## OH adsorbed on hydroxylated wurtzite ZnO(0001), with 5.6 bridging OH per nm², coverage 0.92 per nm², intact
r2SCAN+rVV10 results
remark: the program warned about an electronic state; a self-trapped state could be lower; the gap nearly closes, so it's sensitive to the cell and method; the slab has an unscreened polarization field; a bond of the surface opens
highest harmonic wavenumber of the adsorbate: 3829 cm-1